SiGe3O8 (space group P3)
functional: r²SCAN+rVV10
hole effective mass (harmonic mean over directions): 2.401 mₑ

Ge₂BiSbTe₅(010) surface (space group Cm), film thickness 9.1 Å
functional: PET-MAD-S 1.6 (machine-learned potential)
specific surface energy: 0.22 J/m²